{"formula": "monoclinic ordered YSi₁.₅Ge₁.₅", "sg": "C2/m, monoclinic", "xc": "r2SCAN+SOC", "average DOS within approximately ±0.4 eV of the Fermi level [states/eV per atom]": 0.327}
{"formula": "tetragonal AlZnTi₂", "sg": "P4/mmm, tetragonal", "xc": "r2SCAN+D3(BJ)-ATM", "average DOS within approximately ±0.4 eV of the Fermi level [states/eV per atom]": 0.869}
{"formula": "trigonal HgRbCsF₆", "sg": "P3m1, trigonal", "case": "neutral interstitial Rb (Rbᵢ), 27-atom cell, from the pure elements", "xc": "r2SCAN+SOC", "energy of formation [eV]": -3.45}
{"formula": "monoclinic SnPt₂SrAs", "sg": "P2₁/m, monoclinic", "case": "(010) surface plane, 8.9 Å film", "xc": "r2SCAN", "calculated bandgap energy [eV]": 0.00}
{"formula": "rhombohedral Rh₆Ta₇", "sg": "R3̄m, rhombohedral", "case": "(101̄1) surface plane, 13.3 Å film", "xc": "MVS", "average DOS within approximately ±0.2 eV of the Fermi level [states/eV per atom]": 0.959}
{"formula": "SrCa11", "sg": "P4/mmm", "case": "neutral Ca vacancy (site 2 of 5), 24-atom cell", "xc": "PBEsol", "average DOS within approximately ±0.4 eV of the Fermi level [states/eV per atom]": 1.244}
{"formula": "RuAl2", "sg": "Fddd", "case": "O substituting for Al, 1 in 16", "xc": "r2SCAN", "length of lattice vector a [Å]": 4.654, "length of lattice vector b [Å]": 7.974, "lattice parameter c [Å]": 8.852, "mean dopant-site bond length (CN = 10) [Å]": 2.579, "per-atom volume change ΔV/V_0 [%]": -0.541}
{"formula": "tetragonal In₅CuS₄Se₄", "sg": "P4̄2m, tetragonal", "case": "neutral Se antisite on the In site (Se_In) (next to 4 Se), 28-atom cell, from the pure elements", "xc": "HSE06", "remark": "doubtful: it includes the strain energy of another functional's geometry", "energy of formation [eV]": 3.44}
{"formula": "cubic GaRh₂Mn", "sg": "Fm3̄m, cubic", "case": "(110) surface plane, 4.2 Å film", "xc": "HSE06", "work function [eV]": 4.59}
{"formula": "rhombohedral SnIn₅", "sg": "R32, rhombohedral", "xc": "PBEsol", "length of lattice vector a [Å]": 5.711, "lattice parameter c [Å]": 16.46}
{"formula": "ZrSnSe4", "sg": "P2/m", "case": "sheet, 2 layers", "xc": "r2SCAN+D3(BJ)", "cleaving energy [J/m2]": 0.33}
{"formula": "Sc4TeSe3", "sg": "Pmmm", "case": "neutral Se vacancy (site 1 of 2), 32-atom cell", "xc": "OFR2", "average DOS within approximately ±0.4 eV of the Fermi level [states/eV per atom]": 0.701}
{"formula": "trigonal OsNaKCl₆", "sg": "P312, trigonal", "case": "Zn on the Na site (Zn_Na), 1 in 6", "xc": "r2SCAN+rVV10", "remark": "doubtful: the cells may differ in a second way, such as a distortion that only some of them made, so their differences needn't come from the stated change", "calculated largest eigenvalue gap in the neighborhood of the Fermi level [eV]": 0.285, "calculated HOMO-LUMO energy gap ΔE_HL [eV]": 0.000}
{"formula": "monoclinic Au₇Pd₅Ba", "sg": "C2, monoclinic", "xc": "HISS", "average DOS within approximately ±0.4 eV of the Fermi level [states/eV per atom]": 0.253}
{"formula": "rhombohedral TiP₂S₆", "sg": "R3, rhombohedral", "xc": "PET-MAD-S 1.6+D3(BJ) (machine-learned potential)", "G_VRH [GPa]": 15.63, "modulus of elasticity (Hill average) [GPa]": 38.28, "c11 [GPa]": 74.35, "c12 [GPa]": 18.95, "c13 [GPa]": 2.60, "c33 [GPa]": 33.41}
{"formula": "Sr2IrPt3Al4", "sg": "P-4m2", "case": "neutral Ir interstitial, 30-atom cell", "xc": "vdW-DF-C09", "remark": "doubtful: a label or description may not fit the structure that was computed", "average DOS within approximately ±0.4 eV of the Fermi level [states/eV per atom]": 0.440}
{"formula": "Cd2In3AlO8", "sg": "R-3m", "case": "Pb substituting for In, 1 in 6", "xc": "r2SCAN+rVV10", "energy of substitution [eV]": 2.85}
{"formula": "orthorhombic In₃AsS₂", "sg": "Immm, orthorhombic", "case": "(100) surface plane, 7.9 Å film", "xc": "LDA", "average DOS within approximately ±0.2 eV of the Fermi level [states/eV per atom]": 0.200}
{"formula": "tetragonal OsRb₂O₄", "sg": "I4̄2m, tetragonal", "case": "(101) surface plane, 15.2 Å film", "xc": "PBEsol", "surface energy γ [J/m2]": 0.12}
{"formula": "orthorhombic Mo₃V", "sg": "Immm, orthorhombic", "xc": "N12", "average DOS within approximately ±0.2 eV of the Fermi level [states/eV per atom]": 0.540, "average v_F [10⁵ m/s]": 6.560}
{"formula": "Hf2Fe3Sn", "sg": "P63/mmc", "case": "(10-10) surface, 13.1 Å film", "xc": "HSE06", "average DOS within approximately ±0.2 eV of the Fermi level [states/eV per atom]": 0.359, "near-E_F spin polarization [%]": -3.30, "largest local spin magnetic moment μ_spin [Bohr magnetons]": 3.225}
{"formula": "monoclinic BeMgGe₂P₄", "sg": "C2, monoclinic", "xc": "HSE06", "volume [Å³/atom]": 19.6}
{"formula": "tetragonal Nb₂Ti₃C₂N₃", "sg": "I4/mmm, tetragonal", "case": "P on the N site (P_N) (next to 2 Nb and 4 Ti), 1 in 15", "xc": "r2SCAN", "average DOS within approximately ±0.4 eV of the Fermi level [states/eV per atom]": 0.372}
{"formula": "Ca2MnPd3As4", "sg": "P-4m2", "case": "Zr substituting for Ca, 1 in 8", "xc": "r2SCAN", "remark": "doubtful", "net spin magnetisation per cell [Bohr magnetons]": 16.28}
{"formula": "monoclinic GaCl", "sg": "C2/m, monoclinic", "case": "nanosheet, 1 layer", "xc": "r2SCAN+D4", "m_e* [mₑ]": 0.10}
{"formula": "MgCdZn2Te4", "sg": "I-4", "case": "neutral Mg vacancy, 40-atom cell, from the pure elements", "xc": "PBEsol", "remark": "doubtful", "energy of formation [eV]": 3.25}
{"formula": "rutile CrO2", "sg": "P42/mnm", "case": "(100) surface, 11.0 Å film", "xc": "vdW-DF-cx", "work function [eV]": 6.01}
{"formula": "triclinic ordered Sn₀.₈Ge₀.₂S₀.₈Se₁.₂", "sg": "P1, triclinic", "xc": "optB88-vdW", "calculated largest eigenvalue gap in the neighborhood of the Fermi level [eV]": 0.408, "calculated HOMO-LUMO energy gap ΔE_HL [eV]": 0.408}
{"formula": "Cd7S6Se", "sg": "R3m", "case": "In substituting for Cd (site 1 of 7), 1 in 21", "xc": "PBEsol", "remark": "doubtful: it relaxed to a cell whose proportions differ from the given one's by over 8%", "calculated largest eigenvalue gap in the neighborhood of the Fermi level [eV]": 0.529, "calculated HOMO-LUMO energy gap ΔE_HL [eV]": 0.000}
{"formula": "CaLaIrZn", "sg": "C2", "xc": "r2SCAN", "volume [Å³/atom]": 24.6}
{"formula": "tetragonal MnCsF₄", "sg": "P4/n, tetragonal", "xc": "TM", "remark": "doubtful: it includes the strain energy of another functional's geometry", "formation energy from the elements [eV/atom]": -2.77}
{"formula": "YScNb2O8", "sg": "C2", "case": "Se substituting for O (site 4 of 4), 1 in 16", "xc": "r2SCAN", "length of lattice vector a [Å]": 7.205, "length of lattice vector b [Å]": 10.99, "lattice parameter c [Å]": 5.154, "mean shortest interatomic distance from the doping site [Å]": 2.483, "per-atom volume change ΔV/V_0 [%]": 7.115}